Computed values

DFT (LDA) predicts that ScN (P6₃/mmc) ((0001) biaxial strain, ε = +1.5%) has an elastic strain energy of 6.617 meV per atom and a ⟨σ∥⟩ (tension positive) of 5.321 GPa.

DFT-PBEsol gives Y2TaNbO8 (C222) (at 6 GPa) a calculated smallest direct gap of 2.155 eV.